Calculated properties

DD-PBE0 on HSE06 geometries gives the Ga-C pair (Ga(Al)–C(O)) in α-Al2O3 (charge +1, spin 1/2, about C1 symmetry, nucleus: Al with 6 O at 1.81 to 2.00 Å, 2.93 Å from the atom with the most spin) (remark: this charge is never the stable one; the isotropic part lacks core polarization) an isotropic hyperfine parameter a for ²⁷Al of 13.1 MHz and a b(²⁷Al) = (A∥ − A_iso)/2 of 1.64 MHz.

DD-PBE0 on HSE06 geometries predicts that the vacancy-Y pair (V(N)–Y(Al)) in w-AlN (charge +2, spin 1/2, about Cs symmetry, nucleus: Al with 4 N at 1.82 to 2.22 Å, 3.82 Å from the atom with the most spin) (remark: the isotropic part lacks core polarization) has an isotropic hyperfine parameter a for ²⁷Al of -6.92 MHz and a b(²⁷Al) = (A∥ − A_iso)/2 of 1.59 MHz.